Simulation summary

Task: estimate the r2SCAN + SOC result for BaSrTi2O6 (I4mm).
Answer: spin splitting ΔEVB 0.00 meV and SOC-induced conduction-band spin splitting 0.00 meV

Q: What does r2SCAN+U shifted to the HSE06 gap give for ZnMn2(PO4)2·H2O (P2_1/c)?
A: The optical absorption edge at 1 μm⁻¹ (direct transitions only) is 6.10 eV, the theoretical absorption onset relative to the band gap is 1.30 eV, the optical absorption edge at 10 μm⁻¹ (direct transitions only) is 7.35 eV, the optical absorption coefficient for vertical transitions at a wavelength of 589 nm is 0.00 per μm and the theoretical maximum power conversion efficiency of a 0.5 μm thick solar cell from direct absorption is 0.0 %.

Task: estimate the DFT-r2SCAN result for PtGaSi (F-43m).
Answer: real dielectric function ε1(633 nm) -5.4 and imaginary dielectric function ε2(633 nm) 8.6

Q: What does DFT-r2SCAN give for TaRh3Zn2 (Cmmm)?
A: The DOS at the Fermi level (SOC included) is 0.29 per eV per atom and the binding energy per atom relative to free atoms (SOC included) is 5.01 eV/atom.

Task: estimate the DFT-r2SCAN result for TlP2IO8 (C2/m).
Answer: electron effective mass along [010] 0.39 m_0 and electron effective mass me* at 9° to [10−1] 5.7 m_0

Q: What does DFT-HSE06 give for CeGdO2Te (I4mm)?
A: The theoretical smallest direct gap is 2.45 eV.

Task: estimate the DFT-r2SCAN result for Pu2Ti2O5Se2 (I4/mmm).
Answer: transport spin polarization 100 %

Task: estimate the r2SCAN shifted to the HSE06 gap result for NaDyCu2F8 (I422).
Answer: n∞ 1.49, high-frequency dielectric constant 2.21, refractive index n (λ = 589 nm) 1.49, birefringence Δn at long wavelengths 0.027, Δn(589 nm) 0.029 and Abbe no. 84